Simulation summary

S_O (site 1 of 4) in Sr2GeO4 (P21/c) (on 1 of 16 sublattice sites) was studied in r²SCAN+rVV10, where its substitution energy equals 2.72 eV.

Within TM, a film with its surfaces parallel to the (001) planes of RhNbO4 (≈13-Å-thick layer with the outermost O substituted by S, indices in the ordered crystal's lattice basis) is found to have an electron affinity of 5.51 eV.

Within r2SCAN meta-GGA, AuSbS2 (P-1) is found to have an energy of formation of -0.19 eV per atom.

O_i^0 in HfZrAu2 (P4mm) (32-atom host supercell, chemical potentials taken from the elemental phases) was studied in r2SCAN meta-GGA (remark: doubtful), where its defect formation energy equals -5.13 eV.

The (010) surface of GaAlTe3 (Cc) (18.9 Å film) was studied in DFT (PBEsol), where its electron affinity equals 4.28 eV.

ZrTa2Pt2Se10 (P3m1) was studied in r²SCAN+D3(BJ)-ATM+SOC, where its density of states within about 0.4 eV of the Fermi level equals 0.295 states/eV per atom.

The (101) surface of Ti2Fe (I4/mmm) (8.4 Å film) was studied in r2SCAN meta-GGA, where its surface energy equals 2.52 J/m².

Within r²SCAN+D3(BJ), Si_As in NaAg2AsO4 (I-42m) (on 1 of 4 sublattice sites) is found to have a net spin moment of the cell of 1 μB and a largest spin moment on one atom of 0.097 μB.

A neutral C vacancy in CrHfCN (Cm) (32-atom cell, from the pure elements) was studied in MACE-MPA-0 (machine-learned potential), where its defect formation energy equals 0.68 eV.

Within r²SCAN+SOC, Se substituting for P in Mo5B2P (Fmmm) (1 in 4) is found to have a density of states within about 0.4 eV of the Fermi level of 0.623 states/eV per atom.

V_Mn^0 in BaYMn4P4 (P4/mmm) (supercell of 40 atoms) was studied in r2SCAN meta-GGA (remark: doubtful), where its density of states within about 0.4 eV of the Fermi level equals 0.433 states/eV per atom, its spin polarisation near the Fermi level equals -3.82 % and its largest spin moment on one atom equals 3.017 μB.

Within DFT (PBEsol), Sb substituting for Mn (site 1 of 2) in MgCuMn3O8 (C2/m) (1 in 6) is found to have a lattice constant a of 10.45 Å, a lattice constant b of 5.667 Å, a lattice constant c of 5.791 Å, a mean distance from the doped site to its 6 nearest neighbours of 2.031 Å and a change in volume per atom of 7.813 %.